Calculated properties

formula  symmetry  system  theory  Eb of one added B atom [eV]  relaxation volume of one B interstitial [Å³]  change in total cell magnetisation on addition of one boron atom [Bohr magnetons]
YRh4Ge6  I-42m, tetragonal  B interstitial defect (B_i)  DFT (r2SCAN)  -2.01  5.4  0.00